Simulation summary

amorphous SiO2 with 4.1 OH per nm², reaction O-H* + MoCl5 → O-MoCl4* + HCl at a full inhibitor layer of pivalic acid (bound by tBuCOOH + OH* → C5H9O2* + H2O; 2.8 per nm²), 1.45 nm² cell, gas at 10 Pa | transition-state theory on HSE06-D3(BJ)//r²SCAN+rVV10 (remark: not checked against measurements; one patch of a glass that a learned potential made; the slab has a lower form; with estimated vibrations) | log10 of the rate constant of the reaction from the adsorbed state in s⁻¹ (400 °C) -1.6
amorphous HfO2 with 6.7 OH per nm², reaction O-H* + HfCp2Cl2 → O-Hf(C5H5)2Cl* + HCl (HfCp2Cl2 = dichlorobis(cyclopentadienyl)hafnium) at a full inhibitor layer of aniline (bound by aniline + OH* → C6H6N* + H2O; 4.2 per nm²), less one molecule per cell,, 1.19 nm² cell, gas at 10 Pa | transition-state theory on optB88-vdW//r²SCAN+rVV10 (remark: not checked against measurements; from a constrained structure, not a true saddle; one patch of a glass that a learned potential made; with estimated vibrations) | log10 of the rate constant of the reaction from the adsorbed state in s⁻¹ (250 °C) -1.8